Calculated properties

CdRb2Cl4 (space group I4/mmm, No. 139), Rb_{i} center, in the growth that favours it most | r2SCAN+rVV10 with HSE06 band edges (remark: further charges may be stable) | formation energy (E_F = E_g/2) 0.05 eV